At the r2SCAN level, an O vacancy near the interface of nitrided SiO2 on the polar faces of 4H-SiC (0.6 Å into the amorphous SiO2 from interface 2, the C face, (000-1), of 4H-SiC against nitrided SiO2, at a site bonded to 1 C + 1 Si) (remark: one site in one model; shallow levels aren't counted) shows a stable charge across the gap of 4H-SiC of 0.00 e.